| Compound | Symmetry | System | Method | Remark | Result |
|---|---|---|---|---|---|
| ordered In0.5Ga0.5N | P4/mmm, #123 | lattice parameters set to InScN2 values | DFT-PBEsol | - | shear modulus (Hill average) 88.25 GPa; Young's modulus (Hill average) 218.6 GPa; elastic constant C11 297.0 GPa; elastic constant C12 25.31 GPa; elastic constant C13 105.9 GPa; elastic constant C33 188.8 GPa |
| ordered Sn0.5Si0.5O2 | F-43m, #216 | - | DFT-PBE | doubtful | lattice constant a 8.188 Å; mean distance from the Sn site to its 4 nearest neighbours 1.915 Å |